{"compound": "monoclinic NbTa3C4", "space_group": "C2/m, monoclinic", "method": "r2SCAN meta-GGA", "unit-cell parameter a [angstrom]": 10.49, "cell length b [angstrom]": 3.161, "c-axis lattice parameter [angstrom]": 5.478, "density [g/cm³]": 12.70, "mean nearest-neighbour distance [angstrom]": 2.231, "interaxial angle β in the conventional cell [deg]": 100.1}